Computed values

Crystal  Symmetry  System  Theory  Remark  Result
Pd2O3  Cmmm  neutral Va_Pd (site 2 of 3), 30-site supercell  r²SCAN  -  N(E) within ~0.4 eV of EF 0.452 states/eV per atom
AlZnCuCa  R3m  (11-20) face, 4.2-Å-thick slab  PBEsol  -  γ_surf 1.13 J/m^2
TcRb2Cl2Br4  I4/mmm  (101) face, 17.5-Å-thick slab  TASK  -  theoretical E_gap 0.00 eV
skutterudite Fe4BaSb12  -  neutral Va_Sb, 34-site supercell  r²SCAN  doubtful  N(E) within ~0.4 eV of EF 0.456 states/eV per atom; spin polarization around the Fermi energy -11.29 %; total magnetic moment per cell 5.731 μB; highest spin moment of any atom 2.369 μB
LaCO  C2/m  (010) face, 5.9-Å-thick slab  HSE06@PBE  -  theoretical E_gap 4.31 eV
In2PdSr2  C2/m  (001) face, 11.0-Å-thick slab  r²SCAN  doubtful  N(E) within ~0.2 eV of EF 0.695 states/eV per atom
CuPt2Mo  P4/mmm  -  PBEsol  without LO-TO splitting  top zone-centre optical mode 243 cm^-1
WTe2  Pmn2_1  -  r²SCAN  -  N(E) within ~0.4 eV of EF 0.220 states/eV per atom
AlGa2ScO6  C2/c  (001) face, 5.2-Å-thick slab  LDA  -  E_vac − E_CBM 4.75 eV
MnN4H8Cl2  C2/m  C_N, 1 in every 12 substituted  SevenNet-0 (machine-learned potential)  -  substitutional energy 0.53 eV
AlMo4S8  F-43m  W_Mo, 1 in every 8 substituted  HISS  -  total magnetic moment per cell 2 μB; highest spin moment of any atom 0.280 μB
Ca5SrO6  C2/m  (010) face, 15.4-Å-thick slab  BLYP+D3(BJ)  -  E_vac − E_CBM 0.45 eV
SnGeSi4  P3m1  -  PBEsol  -  elastic stiffness constant C33 161.2 GPa; elastic stiffness constant C44 43.02 GPa; Voigt-Reuss-Hill Poisson ratio ν_VRH 0.249; Vickers hardness HV from an empirical formula 6.803 GPa
TaTiCN  R3m  B_C, 1 in every 7 substituted  PBEsol  -  N(E) within ~0.4 eV of EF 0.323 states/eV per atom
CaSrNI  R-3m  (11-20) face, 9.6-Å-thick slab  PBEsol+D3(BJ)  doubtful: it includes the strain energy of another functional's geometry  γ_surf 1.01 J/m^2
Pt2Mg  I4_1/amd  -  r²SCAN+SOC  -  N(E) within ~0.4 eV of EF 0.449 states/eV per atom